First-principles data

r²SCAN with HSE06 band edges gives interstitial H in ScTiSbO6 (space group P-31c) (remark: further charges may be stable) a 300 K emission peak width (FWHM) for capture of a VBM hole by the 0 charge state of 0.64 eV.

DD-RSH-CAM gives a Sn_Se center in 2H-tungsten(IV) selenide a FWHM at 300 K of the luminescence from electron capture by a centre of charge 0 of 0.21 eV.

r²SCAN with HSE06 band edges gives a Va_O center in BaV2TeO8 (space group No. 14) (crystallographic site 4e, x/a = 0.37, y/b = 0.54, z/c = 0.95) (remark: further charges may be stable) a 300 K emission peak width (FWHM) for capture of a VBM hole by the +1 charge state of 0.59 eV.

DFT-HSE06 predicts that a Cr_Zn center in zinc-blende ZnSe has a FWHM at 300 K of the luminescence from electron capture by a centre of charge +1 of 0.33 eV.

r²SCAN with HSE06 band edges predicts that a N_O center in Fr2ZrW3O12 (space group No. 5) (Wyckoff site 4c, atomic coordinates 0.13, 0.69, 0.69) has a FWHM at 300 K of the luminescence from electron capture by a centre of charge 0 of 0.71 eV.

DFT-HSE06 predicts that Ti on Al's site in alpha-AlF3 (space group R-3c) has a FWHM at 300 K of the luminescence from electron capture by a centre of charge +1 of 0.92 eV.

r²SCAN with HSE06 band edges gives an Al_Na center in Rb2NaAl6F21 (space group No. 5) (remark: further charges may be stable; By its imaginary polar vibration the perfect crystal would distort at 0 K, and these numbers are for the undistorted form) a 300 K emission peak width (FWHM) for capture of a VBM hole by the 0 charge state of 0.93 eV.

r²SCAN with HSE06 band edges predicts that interstitial Zn in MgZn3Se4 (space group I-42m) (remark: further charges may be stable) has a 300 K emission peak width (FWHM) for capture of a VBM hole by the +1 charge state of 0.41 eV.

r²SCAN with HSE06 band edges predicts that K on Ba's site in BaGeF6 (space group R-3m) (remark: further charges may be stable) has a FWHM at 300 K of the luminescence from electron capture by a centre of charge 0 of 0.89 eV.

DD-RSH-CAM gives a Sn_Nb center in ferroelectric lithium metaniobate (remark: further charges may be stable) a FWHM at 300 K of the luminescence from electron capture by a centre of charge 0 of 0.79 eV.

r²SCAN with HSE06 band edges gives a v_O center in calcium pyrotantalate (space group No. 12) (lattice site 4i, frac. coords [0.43, 0, 0.71]) a FWHM at 300 K of the luminescence from electron capture by a centre of charge +2 of 0.77 eV.

DFT-HSE06 gives a F_O center in R-diniobium pentoxide (space group No. 12) (lattice site 4i, frac. coords [0.15, 0, 0.51]) (remark: further charges may be stable) a 300 K emission peak width (FWHM) for capture of a VBM hole by the 0 charge state of 0.48 eV.

r²SCAN with HSE06 band edges gives a Cr_Zn center in ZnBe2S3 (space group No. 43) a 300 K emission peak width (FWHM) for capture of a VBM hole by the -1 charge state of 0.33 eV.

r²SCAN+rVV10 with HSE06 band edges gives Cs vacancy in Cs2Te2 (space group Pbam) (remark: further charges may be stable) a FWHM at 300 K of the luminescence from electron capture by a centre of charge 0 of 0.29 eV.

DD-RSH-CAM predicts that a v_O center in ceria (ceric oxide) (space group No. 225) (remark: further charges may be stable) has a 300 K emission peak width (FWHM) for capture of a VBM hole by the +1 charge state of 0.69 eV.

r²SCAN+rVV10 with HSE06 band edges gives a P_Cd center in cadmium tin diphosphide chalcopyrite a FWHM at 300 K of the luminescence from electron capture by a centre of charge +2 of 0.29 eV.

r²SCAN with HSE06 band edges predicts that S vacancy in Sr2ZnS3 (space group Pnma) (site 4c at 0.37 0.25 0.57) (remark: further charges may be stable) has a 300 K emission peak width (FWHM) for capture of a VBM hole by the +1 charge state of 0.59 eV.

r²SCAN+rVV10 with HSE06 band edges gives a Ti_Cd center in hexagonal cadmium(II) selenide a FWHM at 300 K of the luminescence from electron capture by a centre of charge +2 of 0.30 eV.

r²SCAN with HSE06 band edges predicts that a Cl_S center in ternary skutterudite Ge3Ir2S3 (crystallographic site 18f, atomic coordinates (0.03, 0.19, 0.83)) has a 300 K emission peak width (FWHM) for capture of a VBM hole by the -1 charge state of 0.36 eV.

r²SCAN with HSE06 band edges predicts that interstitial H in ZnAu2F8 (space group P21/c) has a 300 K emission peak width (FWHM) for capture of a VBM hole by the 0 charge state of 0.59 eV.

DD-RSH-CAM predicts that a Cr_i center in rhombohedral barium metatitanate has a FWHM at 300 K of the luminescence from electron capture by a centre of charge +3 of 0.70 eV.

r²SCAN with HSE06 band edges gives a Li_Ca center in CaInF5 (space group No. 15) (remark: further charges may be stable) a FWHM at 300 K of the luminescence from electron capture by a centre of charge 0 of 0.85 eV.

DFT-HSE06 predicts that an Al_Si center in low quartz (silicon(IV) oxide) (remark: further charges may be stable) has a FWHM at 300 K of the luminescence from electron capture by a centre of charge 0 of 0.84 eV.

r²SCAN+rVV10 with HSE06 band edges predicts that a F_S center in YGaS3 (space group No. 40) (Wyckoff position 4b at (0.25, 0.39, 0.71)) has a 300 K emission peak width (FWHM) for capture of a VBM hole by the 0 charge state of 0.54 eV.

r²SCAN with HSE06 band edges predicts that a v_Se center in Cu2MgSiSe3S (space group No. 8) (site 2a: 0.64 0 0.23) has a FWHM at 300 K of the luminescence from electron capture by a centre of charge +2 of 0.41 eV.

r²SCAN with HSE06 band edges predicts that a Zr_La center in BaLa2ZnO5 (space group No. 140) (remark: further charges may be stable) has a 300 K emission peak width (FWHM) for capture of a VBM hole by the 0 charge state of 0.59 eV.

r²SCAN with HSE06 band edges predicts that a S_Cd center in CdBeS2 (space group No. 122) has a 300 K emission peak width (FWHM) for capture of a VBM hole by the -1 charge state of 0.57 eV.

r²SCAN with HSE06 band edges gives a Na_Sb center in Na3SbO3 (space group No. 217) (remark: further charges may be stable) a 300 K emission peak width (FWHM) for capture of a VBM hole by the -2 charge state of 0.44 eV.

r²SCAN with HSE06 band edges predicts that F on O's site in corundum-type Mg4Ta2O9 (space group P-3c1) (site 6f at 0.29 0 0.25) has a 300 K emission peak width (FWHM) for capture of a VBM hole by the 0 charge state of 0.76 eV.

r²SCAN with HSE06 band edges predicts that Nb on Ti's site in Ag2Ti4O9 (space group C2/m) (site 4i at 0.39 0 0.14) (remark: further charges may be stable) has a 300 K emission peak width (FWHM) for capture of a VBM hole by the 0 charge state of 0.55 eV.

r²SCAN with HSE06 band edges gives Fe on Ga's site in CdGa4As4S (space group R3m) (site 3a at 0 0 0.6) a FWHM at 300 K of the luminescence from electron capture by a centre of charge 0 of 0.22 eV.

r²SCAN with HSE06 band edges predicts that a F_O center in Tm3B5O12 (space group No. 53) (Wyckoff site 4h, x = 0, y = 0.24, z = 0.93) has a 300 K emission peak width (FWHM) for capture of a VBM hole by the -1 charge state of 0.94 eV.